Calculated properties

| Crystal | Symmetry | System | Functional | Result |
|---|---|---|---|---|
| germylpotassium | P21/m, monoclinic | - | OFR2 | theoretical widest gap near the Fermi level 2.571 eV; theoretical gap between filled and empty levels 2.571 eV |
| Ca4PtAu | - | (001)-oriented film, slab thickness of about 11 Å, indexed in the ordered cell, Ca atoms nearest the surface replaced with Cd | r2SCAN | theoretical band gap 0.00 eV |